Task: estimate the RPBE on r2SCAN geometries result for an extra La atom in amorphous Ru37Ta37N26 (relaxed from the largest voids, mean over sites) (remark: not checked against measurements; a learned potential made the glass).
Answer: solution energy (against bulk La) 0.48 eV

Task: estimate the optB86b-vdW on r2SCAN geometries result for interstitial Mg in MoP (P-6m2) (remark: not checked against measurements).
Answer: solution energy (against bulk Mg) 5.75 eV

Task: estimate the r2SCAN result for a single In interstitial in amorphous SiOₓ, x = 1.75 (charge +1, Fermi level at the gap centre, ⟨lowest-energy site⟩ averaged over the simulation cells) (remark: not checked against measurements; the glass is a bond-switching model).
Answer: solution energy (against bulk In) 1.14 eV and solution energy (against a free In atom) -1.26 eV

Q: What does optB86b-vdW on r2SCAN geometries give for niobium-site zirconium (Zr_Nb) in niobium diboride (P6/mmm, no. 191) (remark: not checked against measurements)?
A: The solution energy (against bulk Zr and bulk Nb) is -0.91 eV.

Q: What does PBEsol on rescaled r2SCAN geometries give for chlorine trapped by the titanium vacancy in titanium diboride (P6/mmm, no. 191) (Cl adjacent to 6 B and 2 Ti, including the cost of creating the Ti vacancy, relative to gas-phase Cl₂ and pure titanium) (remark: not checked against measurements)?
A: The solution energy (without zero-point energy) is 10.04 eV and the solution energy (with zero-point energy from r2SCAN) is 10.08 eV.

Q: What does r2SCAN+rVV10 on r2SCAN geometries give for a single Ge impurity in phosphosilicate glass at 1 P : 8 Si (charge +3, Fermi level at the gap centre, ⟨lowest-energy site⟩ averaged over the simulation cells) (remark: not checked against measurements; the glass is a bond-switching model)?
A: The solution energy (against bulk Ge) is 6.87 eV and the solution energy (against a free Ge atom) is 2.81 eV.

Task: estimate the RPBE on rescaled r2SCAN geometries result for interstitial Br in AuAl2 (Fm-3m) (most stable site, Br next to 4 Al and 1 Au, host Au displaced off the lattice sites, Br taken from HBr with release of H2) (remark: not checked against measurements; the lowest interstitial has a host atom off its site, which may take a high barrier to reach; in the undisturbed crystal it would dissolve less, bind to vacancies much more strongly and perhaps move faster).
Answer: solution energy (without zero-point energy) 3.65 eV and solution energy (with zero-point energy from r2SCAN) 3.64 eV

Task: estimate the PBEsol on r2SCAN geometries result for silicon-site vanadium in trimolybdenum silicide (Pm-3n, no. 223) (chemical-potential range limited by precipitation of the pure elements or by vacancies forming spontaneously, without other compounds as competing phases) (remark: not checked against measurements).
Answer: solution energy (Mo-rich, V from bulk V) 0.22 eV and solution energy (Si-rich, V from bulk V) 1.70 eV

Q: What does RPBE on r2SCAN geometries give for platinum-site chromium (Cr_Pt) in platinum dialuminide (Fm-3m, no. 225) (chemical-potential range limited by precipitation of the pure elements or by vacancies forming spontaneously, without other compounds as competing phases) (remark: not checked against measurements)?
A: The solution energy (Pt-rich, Cr from bulk Cr) is 3.96 eV and the solution energy (Al-rich, Cr from bulk Cr) is 1.32 eV.

Q: What does optB86b-vdW on r2SCAN geometries give for niobium-site gallium (Ga_Nb) in niobium disilicide (P6₂22, no. 180) (chemical-potential range limited by precipitation of the pure elements or by vacancies forming spontaneously, without other compounds as competing phases) (remark: not checked against measurements)?
A: The solution energy (Nb-rich, Ga from bulk Ga) is 4.08 eV and the solution energy (Si-rich, Ga from bulk Ga) is 2.49 eV.

Q: What does r2SCAN give for tantalum-site beryllium (Be_Ta) in Ta₄N₅ (I4/m, no. 87) (remark: not checked against measurements)?
A: The solution energy (against bulk Be and bulk Ta) is 1.17 eV.

Q: What does RPBE on r2SCAN geometries give for Re on Mo's site in Mo2N (I41/amd) (remark: not checked against measurements; the host's order may not be its lowest; the perfect host can distort, which makes this less sure; may not be converged with the cell's size)?
A: The solution energy (against bulk Re and bulk Mo) is 0.65 eV.